With r2SCAN+SOC, we obtain for Ba4Mg3Zn (P4/mmm) a N(E) within ~0.4 eV of E_F of 0.899 states/eV per atom.

With DFT (PBEsol), we obtain for Pt4In7Fe (Immm) (close pair) a N(E) within ~0.4 eV of E_F of 0.527 states/eV per atom, a degree of spin polarisation around E_F of -33.88 %, a total spin magnetic moment of the cell of 6.016 Bohr magnetons and a largest single-site spin moment (m_max) of 3.110 Bohr magnetons.

Calculations on BaScB2O6 (R-3) with HSE06 hybrid DFT yield a N(E) within ~0.4 eV of E_F of 0.349 states/eV per atom.

Calculations on a neutral In-on-Au antisite (next to 6 Au, 1 In, 3 Mg and 4 Sc) in MgSc2Au4In (R-3m) (32-atom cell) with DFT (PBEsol) yield a N(E) within ~0.4 eV of E_F of 0.450 states/eV per atom.

Calculations on Hf4Zr2MnZn5 (Cm) with HSE12 yield a N(E) within ~0.4 eV of E_F of 0.314 states/eV per atom.

With AM05, we obtain for CaAg11Zn (P-1) a N(E) within ~0.4 eV of E_F of 0.306 states/eV per atom.

With r2SCAN meta-GGA, we obtain for a neutral molybdenum antisite on the tantalum site (next to 10 Co, 3 Ni and 3 Ta) in Ta2MoCo8Ni (P3m1) (36-atom cell) a N(E) within ~0.4 eV of E_F of 1.135 states/eV per atom, a degree of spin polarisation around E_F of -22.46 %, a total spin magnetic moment of the cell of 33.57 Bohr magnetons and a largest single-site spin moment (m_max) of 1.572 Bohr magnetons.

Calculations on a neutral Ni vacancy (site 1 of 4) in LaY3Ni8 (Cm) (36-atom cell) with r2SCAN+rVV10 yield a N(E) within ~0.4 eV of E_F of 0.663 states/eV per atom.

Calculations on mitrofanovite Pt3Te4 (R-3m) with HSE06 hybrid DFT yield a N(E) within ~0.4 eV of E_F of 0.265 states/eV per atom.

Calculations on Mn substituting for V in V2PdAuS4 (P-3m1) (1 in 8) with DFT-LDA yield a N(E) within ~0.4 eV of E_F of 0.457 states/eV per atom.

With DFT (PBEsol), we obtain for a manganese atom occupying a cobalt lattice site in CoSn2 (I4/mcm) (1 in 8) a N(E) within ~0.4 eV of E_F of 0.554 states/eV per atom, a degree of spin polarisation around E_F of -4.52 %, a total spin magnetic moment of the cell of 1.828 Bohr magnetons and a largest single-site spin moment (m_max) of 2.439 Bohr magnetons.

Calculations on a neutral scandium antisite on the yttrium site in YScRhPt (P4mm) (32-atom cell) with DFT (PBEsol) yield a N(E) within ~0.4 eV of E_F of 0.570 states/eV per atom.